[DFT-PBEsol] ordered Ga0.5Al0.5Sb [I-42d, #122]: stiffness matrix element C13 = 38.84 GPa, stiffness matrix element C33 = 80.78 GPa, stiffness matrix element C44 = 38.09 GPa, ν_VRH = 0.262, theoretical Vickers hardness (Hv, empirical model) = 4.522 GPa, longitudinal acoustic velocity (polycrystalline average) = 4.362 km/s; vs experiment: Ga0.5Al0.5Sb (alloy, F-43m): Knoop hardness = 335 kgf/mm² (polycrystal)
[PBE+D4] B2AsSb [P-4m2, #115]: V/N = 15.6 Å3/atom
[DFT-PBEsol] Sn2Cu [P-3m1, #164]: ρλ perpendicular to the c-axis = 7.053 10⁻¹⁶ Ω m², bulk resistivity × MFP, c direction = 10.25 10⁻¹⁶ Ω m²
[DFT-PBEsol] GaAl2P2Sb [Cm, #8]: me* = 0.34 m₀
[DFT-PBEsol] RuCuTi2 [P4/mmm, #123]: min. optical phonon freq. at Γ (imag. as negative) = 146.0 1/cm
[MACE-MPA-0 (machine-learned potential)] BeSO4 [I-4, #82]: ΔHf = -2.01 eV/atom; vs experiment: formation enthalpy = -1197 kJ/mol, or -2.068 eV/atom (298 K)
[DFT-PBEsol] TlYTe2 [R-3m, #166]: stiffness matrix element C33 = 59.69 GPa, stiffness matrix element C44 = 31.35 GPa, ν_VRH = 0.248, longitudinal acoustic velocity (polycrystalline average) = 3.058 km/s, transverse wave speed cT in a polycrystalline solid = 1.770 km/s, Debye temperature (elastic) = 182.5 K
[DFT-PBEsol] zinc-blende GaSb [F-43m], -1% uniaxial strain along [001]: Debye temperature (elastic) = 255.3 K; vs experiment: unstrained GaSb (F-43m): Debye temperature = 265 K